Simulation summary

We ran GAM on LaIrNi (P-6m2) and found that its mean atomic volume is 21.1 Å³/atom.